α-alumina [R-3c, no. 167], Be_Al center by DD-RSH-CAM (remark: this charge state isn't settled) -> distance of the Be atom from the lattice site, charge +1 0.82 angstrom